[DFT-PBEsol] C2HfZr(110) surface in P4/mmm, 7.0 Å slab: WF = 3.91 eV
[PBE+D3(BJ)] alpha-titanium tribromide, sheet, 1-layer slab: WF = 4.96 eV